Calculated properties

1. ZrCo3Si2 [P6/mmm]: HSE06 bulk modulus B0 224 GPa
2. ordered Sn0.5Ge0.3Si0.2 [Cm, No. 8]: PET-MAD-S 1.6 (machine-learned potential) bulk modulus B0 53 GPa